Simulation summary

Compound  Symmetry  Functional  Result
tetragonal CsKS  P4_2/mmc, No. 131  PET-OMAD-S (machine-learned potential)  volume per atom 39 Å³ per atom
TaWRu4Rh2  C2/m  PET-MAD-S 1.6 (machine-learned potential)  incompressibility 259 GPa